Calculated properties

Within Boltzmann equation in r²SCAN+rVV10, with As's mass set to 45.8, BeZnGe2As4 (space group I-42m) (temperature: 750, mass of: As, mass: 45.8) (remark: without scattering by electrons) is found to have a κL along b at 750 K (r2SCAN, phonon BTE, modified mass for one element) of 11.29 W m-1 K-1 and a c-axis lattice thermal conductivity at 750 K from the Boltzmann transport equation in r2SCAN with the atomic mass of one element altered of 8.84 W m-1 K-1.